Ga4RbSe4Te4Tl3 (space group C222, orthorhombic) was studied in DFT-LDA, where its conduction-band effective mass equals 0.16 m_0.
Neutral Va_{N} in ε-Hf3N2 (35-atom cell, N-rich) was studied in r²SCAN (remark: doubtful), where its defect formation enthalpy ΔH_f equals 4.1 eV.